crystal	symmetry	system	method	remark	result
NiCu3Ga2	P-3m1	-	HSE	-	volume 13.0 Å³ per atom
hexagonal Sr$_{2}$Ag$_{2}$PAs	P$\bar{6}$m2	P = 2 GPa	HSE	-	change in volume -3.471 %
tetragonal AlTiTa	P4/nmm	in the MgTiTa lattice	r²SCAN	-	resistivity times mean free path, ρλ (along c) 31.03 10⁻¹⁶ Ω m²
rhombohedral BaSb$_{2}$Al$_{2}$O$_{7}$	R32	+1.2% [11$\bar{2}$0] uniaxial strain	r²SCAN	-	lattice constant c 23.96 Å; density 4.372 g/cm³; mean distance to the nearest neighbour 1.872 Å; shortest distance from Al to its first shell of neighbours 1.715 Å; longest distance from Al to its first shell of neighbours 1.771 Å; mean transverse strain -0.367 %
orthorhombic MnCoNi$_{4}$	Pmmm	-	MS-PBEl	-	density of states within about 0.4 eV of the Fermi level 0.823 states/eV per atom; spin polarisation near the Fermi level -45.66 %; largest spin moment on one atom 3.529 μB
tetragonal BaInGa$_{3}$	I$\bar{4}$m2	under biaxial strain of +2% in the (001) plane	GGA-PBEsol	without LO-TO splitting	highest zone-center phonon frequency 200 cm⁻¹
TiTaMoRu3	P3m1	-	PET-MAD-S 1.6 (machine-learned potential)	doubtful: the cell is unstable against strain in DFT	bulk modulus 191 GPa
ScZrRhCu	F-43m	+2.25% biaxial strain in the (001) plane	PET-OMAD-S (machine-learned potential)	-	lowest optical phonon at the zone centre (negative if imaginary) 63.21 cm⁻¹
orthorhombic LaRhGa$_{3}$	Fmm2	-	HISS	-	calculated band gap 0.00 eV
tetragonal Y$_{3}$Ir$_{2}$Au	P4/mmm	-	r²SCAN	-	density of states within about 0.2 eV of the Fermi level 0.498 states/eV per atom; Drude plasma energy (mean over directions) 5.050 eV; Drude plasma energy (in the basal plane) 5.072 eV; Drude plasma energy (along c) 5.007 eV; resistivity times mean free path, ρλ (mean over directions) 13.02 10⁻¹⁶ Ω m²; resistivity times mean free path, ρλ (in the basal plane) 12.21 10⁻¹⁶ Ω m²
monoclinic Rb$_{2}$KPdCl$_{5}$F	Cm	-	PET-MAD-S 1.6 (machine-learned potential)	-	volume 27.3 Å³ per atom
Zr4ZnGa	I422	-	DFT-LDA	-	volume 18.9 Å³ per atom
monoclinic KNa$_{2}$TlCl$_{4}$	P2/m	-	r²SCAN	-	formation energy -1.88 eV per atom
orthorhombic Al$_{6}$PSb$_{5}$	Pmm2	-	HISS	-	calculated band gap 1.52 eV
tetragonal BeZn$_{3}$O$_{4}$	P$\bar{4}$m2	-	GGA-PBEsol	-	hole mass (harmonic mean over directions) 0.615 m_e; shear modulus (Hill average) 54.08 GPa; Young's modulus (Hill average) 145.6 GPa; elastic constant C11 239.1 GPa; elastic constant C12 79.72 GPa
orthorhombic YRhPt	Imma	-	optB88-vdW	-	density of states within about 0.2 eV of the Fermi level 0.842 states/eV per atom